When ordered Sn0.5Ge0.5SbTe(01-13) (P3m1, #156) is calculated with r2SCAN+rVV10, the E_surf is 0.39 J/m2.
We ran r²SCAN on Zn2MnO3 (Cmc21) (temperature: 300) and found that its four-phonon scattering rate of heat-carrying phonons normalized to their total rate at room temperature (Boltzmann equation, r2SCAN functional) is 17.1 %, its phonon mean free path at 50% cumulative lattice thermal conductivity at room temperature (BTE, r2SCAN) is 48.3 nm and its r2SCAN isotope effect P = (κ_pure − κ_nat)/κ_nat on the lattice thermal conductivity at room temperature is 4.0 %.